DFT results

When Cr at the (202̄1)[12̄10] symmetric tilt grain boundary of hcp Ru (solute on the Ru site 1.2 Å away from the interface plane, boundary area of 0.72 nm² per solute atom) is calculated with DFT (r2SCAN) (remark: this method missed its lab check), the segregation energy from a substitutional site in bulk Ru (negative if bound) is -0.05 eV.